Simulation summary

| Crystal | System | Theory | Shortest distance from the molecule's Hf to the surface's W [Å] | Height of the precursor's Hf above the undisturbed layer's top heavy atom [Å] | Net Bader charge of the adsorbed molecule [e] |
|---|---|---|---|---|---|
| W(110) (clean surface) | tetrakis(dimethylamido)hafnium adsorbed on a full inhibitor layer of 2,2,6,6-tetramethyl-3,5-heptanedione (enol) (bound by Hthd → C11H19O2* + ½ H2; 1.3 per nm²), less one molecule per cell,, supercell area of 1.48 nm² | r²SCAN+rVV10 | 2.93 | -1.8 | -0.35 |